First-principles data

hydrogen loss from adsorbed Si₃H₈ (Si₃H₈* → SiH₃SiH₂SiH₂* + H*) on the Si-terminated C54-TiSi₂(111) slab carrying 4.4 preadsorbed CH₃CH(CH₃)O/nm², cell cross-section 1.36 nm^2; harmonic transition-state theory on optB88-vdW//rev-vdW-DF2 (remark: the same calculation in rev-vdW-DF2 missed its lab check on clean surfaces' barriers; the surface itself rearranges; the layer rearranges into a higher form than its reference, and a lower one may exist; the layer has a lower arrangement that the search missed; the saddle has no imaginary mode on a rigid slab; counts from the reactant's rearranged layer; the top may be too high, as its layer is in a higher form than the reactant's; the search may have missed a lower arrangement of the layer; the barrier may be too low, as DFT didn't follow the whole path); common logarithm of the rate constant of the back reaction in s⁻¹ per site, at 300 °C and unit coverages -4.2
reaction Al(CH3)3* → Al(CH3)2* + CH3* on Al-terminated RuAl(100) precovered with 1.9 chd per nm², 1.61 nm² cell, chd: 1,3-cyclohexadiene; harmonic transition-state theory on rev-vdW-DF2 (remark: this method missed its lab check on clean surfaces' barriers; the program warned about an electronic state); common logarithm of the rate constant of the back reaction in s⁻¹ per site, at 300 °C and unit coverages 7.0
pristine Mo(110), one impact of a neutral 5 eV Cl atom, 0 K slab, normal-incidence trajectory whose line lies 0.87 Å from one Mo at the top and 0.84 Å from another Mo 2.1 Å under the top, taken at the projectile's force maximum; PBEsol on r²SCAN geometries (remark: not checked against measurements; one trajectory, not a mean); system potential energy measured from that of the unperturbed target and the free projectile 0.86 eV
H_fcc/Ru(0001) at θ_H = 1, C atom (in C8H25N4Ti, which has no bond to the surface; bonded to 3 H and N; one of 8 alike) of reacted Ti(NMe2)4 (turned into C8H25N4Ti (with H from the slab, with no bond to the surface)), coverage = 0.99/nm2; RPBE ΔSCF on r²SCAN+rVV10 geometries (remark: not checked against measurements; other products may be lower; the hole is probably overscreened in this small cell; a charge-transfer final state, so the main line may lie higher); core-level C 1s binding-energy shift (relative to C bonded to 3 H and N in gaseous Ti(NMe2)4, a mean over 8 such atoms, after adding the adsorbate-free surface's work function) 0.87 eV